DFT results

* GaIn8Mg6 (R-3): r2SCAN bulk modulus 42 GPa
* InPt9Mn2 (P4/mmm): r2SCAN bulk modulus 223 GPa
* AlZn4Zr5 (P4/mmm): r2SCAN bulk modulus 113 GPa
* TiGaSr2S5 (Cmc2_1): r2SCAN bulk modulus 53 GPa
* In2SbSe (P4/mmm): r2SCAN+rVV10 bulk modulus 62 GPa
* Ga3RuDy (Pm-3m): r2SCAN bulk modulus 123 GPa
* Ni3AlSi (C2/m): r2SCAN bulk modulus 201 GPa
* Ir4Ca3Ge13 (Pm-3n): r2SCAN bulk modulus 108 GPa
* SnTi4P2S (P-6m2): r2SCAN bulk modulus 122 GPa
* MnSbSe3 (Pnma): r2SCAN+rVV10 bulk modulus 39 GPa
* ScAgAu2Ga2 (P-3m1): r2SCAN bulk modulus 105 GPa
* Mn3Cr2C2 (C2/c): r2SCAN bulk modulus 146 GPa